DFT results

According to r2SCAN+rVV10, the band of the bend of OH bonded to Si (mixed with the Si-O stretch of OH bonded to Si; motion of the slab's own bonds; the higher in wavenumber of 2 such; one mode per cell) at the reacting site before the step O-H* + SiPh(OMe)3 → O-SiPh(OMe)2* + MeOH on amorphous SiO2 with a surface OH density of 4.1 nm⁻² (1.5 nm² surface cell) (remark: not checked against measurements; one small patch, and a learned potential made the glass; less sure, as it couples to atoms that were held) has an infrared intensity (per cell, field normal to the surface) of 79 km/mol. At the rev-vdW-DF2 level, C2H2 on Rh(111) with 15.9 preadsorbed Zn atoms per nm² (supercell area of 1.01 nm²) (remark: this method missed its lab check on clean surfaces) shows an adsorption energy (negative if bound) of -0.64 eV and a change in adsorption energy from the clean surface (positive if weaker) of 2.22 eV. At the r2SCAN meta-GGA level, an O atom (bonded to 2 In and 1 Ga; 3.17 Å from the defect) at interstitial H (charge -1; as H on metal; nearest metals In at 1.9 Å, In at 2.0 Å, In at 3.2 Å, In at 3.4 Å and In at 3.5 Å) in amorphous In-Ga oxide (In:Ga = 3:1) (remark: not checked against measurements; a learned potential made the glass; usually not the lowest form at this charge; without the cell's charged background, about 0.2 eV higher per unit of positive charge; with the core hole its sign may differ) shows an initial-state O 1s binding-energy shift (relative to its element's mean in the defect-free film) of -0.40 eV and an initial-state O 1s binding-energy shift (relative to the same atom without the defect) of -0.04 eV. At the scalar-relativistic Hartree-Fock level, an isolated neutral S–Rh atom pair (energies in the center-of-mass system, collision at zero impact parameter, lowest state found) (remark: not checked against measurements) shows a distance of closest approach (at 1000 eV) of 0.548 Å and a distance of closest approach (at 3000 eV) of 0.3749 Å.